Simulation summary

CoRu$_{3}$V$_{4}$ in #123 by DFT (PBEsol) (remark: without LO-TO splitting) -> highest phonon wavenumber at q = 0 (without LO–TO splitting) 260 cm⁻¹
SnGaHf$_{4}$N$_{2}$ in #187, neutral O in an interstitial position, calculated in a cell of 32 atoms by mBEEF -> D(E) averaged from about 0.4 eV below to about 0.4 eV above E$_{F}$ 0.333 states/eV per atom
TbTiSi in P4/nmm by PBEsol+DMFT (remark: 4f levels left out) -> calculated energy band gap 0.00 eV
TlSbSe$_{2}$ in #1, neutral vacant Se site (site 3 of 4), 32-atom simulation cell, with respect to the elemental phases by DFT (PBEsol) -> defect formation enthalpy ΔH$_{f}$ 1.46 eV
SnAg$_{2}$BaS$_{2}$Se$_{2}$ in #5, P-for-Se substitution, 1 in every 8 substituted by DFT (r2SCAN) -> a 10.85 angstrom, cell parameter along the b axis 7.341 angstrom, lattice parameter c 6.993 angstrom, doped-site bond distance d$_{avg}$, averaged over the 2 nearest neighbours 2.442 angstrom, volume change per atom -1.569 %
Ni$_{4}$CaGe$_{6}$(100) surface in #121, film 9.4 angstroms in thickness by hybrid DFT (HSE06) (remark: doubtful: it includes the strain energy of another functional's geometry) -> surface energy γ 1.16 J/m^2
Y$_{4}$SiAs$_{2}$Se in #119, Bi-for-Se substitution, 1 in every 8 substituted by DFT (r2SCAN) -> a 5.837 angstrom, lattice parameter c 11.68 angstrom, doped-site bond distance d$_{avg}$, averaged over the 6 nearest neighbours 3.001 angstrom, volume change per atom 0.997 %
HfTi5V2N4 in Pm, Mo substituting for V (site 1 of 2), 25% Mo by DFT (r2SCAN) -> a 6.874 angstrom, cell parameter along the b axis 3.027 angstrom, lattice parameter c 7.085 angstrom, doped-site bond distance d$_{avg}$, averaged over the 3 nearest neighbours 2.130 angstrom, volume change per atom 0.723 %